r2SCAN + spin-orbit coupling run on Sb3O4F (space group P2_1/c, no. 14), n-type carriers finished: Seebeck coefficient S at room temperature and doping concentration 1e+18 cm⁻³ = -589 μV K⁻¹, Seebeck coefficient S at room temperature and doping concentration 1e+19 cm⁻³ = -391 μV K⁻¹, Seebeck coefficient S at room temperature and doping concentration 1e+20 cm⁻³ = -197 μV K⁻¹, Seebeck coefficient S at room temperature and doping concentration 1e+21 cm⁻³ = -51 μV K⁻¹
HSE06 + spin-orbit coupling run on Ca3Ga3SbSi2O14 (space group P321, no. 150), free holes (remark: The holes are so heavy that they may hop rather than move in bands, which the calculation assumes) finished: Seebeck coefficient S at room temperature and doping concentration 1e+18 cm⁻³ = 787 μV K⁻¹, Seebeck coefficient S at room temperature and doping concentration 1e+19 cm⁻³ = 588 μV K⁻¹, Seebeck coefficient S at room temperature and doping concentration 1e+20 cm⁻³ = 390 μV K⁻¹, Seebeck coefficient S at room temperature and doping concentration 1e+21 cm⁻³ = 194 μV K⁻¹